[RPBE] CoCuGaAs in Pmn2₁, #31, (010)-oriented surface, film thickness 5.8 Å: density of states within about 0.2 eV of the Fermi level = 0.751 states/eV per atom
[r2SCAN] TaSi₂, (0001) surface slab, ~9 Å thick: density of states within about 0.2 eV of the Fermi level = 0.743 states/eV per atom